First-principles data

* LuY2LaO6 [#8], biaxial ε∥ = -0.75%, (100) plane: DFT (PBE) conduction-band effective mass 1.22 m₀